When thermal ALD of Ru on Ru(0001) from Ru(PhEt)(chd), then HI, then H2 (doses: 10 Pa for 2 s then 100 Pa for 10 s then 100 Pa for 10 s, with 5 s purges, PhEt: ethylbenzene, chd: 1,3-cyclohexadiene) is calculated with a mean-field microkinetic model on r2SCAN+rVV10//rev-vdW-DF2 (worse than guessing on published processes) (remark: this model missed its lab check; the model has no sink for the precursor's carbon, so any that stays limits growth; no growth of Ru; that may be false, as this functional puts deposition too far uphill), the net Ru atom uptake per ALD cycle at 100 °C is 0.00 atoms/nm².